Computed values

BEEF-vdW predicts that a (11-20)-oriented surface of ordered Cd0.75Zn0.25S (R3m, no. 160) (10.1 Å film) has an E_vac − E_CBM of 4.5 eV. r2SCAN+D3(BJ)-ATM predicts that a (110)-oriented surface of La1 O6 Sc2 Y1 (Pmn2_1, no. 31) (9.3 Å film) has an E_vac − E_CBM of 1.3 eV.